AgMgZnAlTe4 (space group I-4, #82)
functional: DFT-r2SCAN
bulk modulus: 45 GPa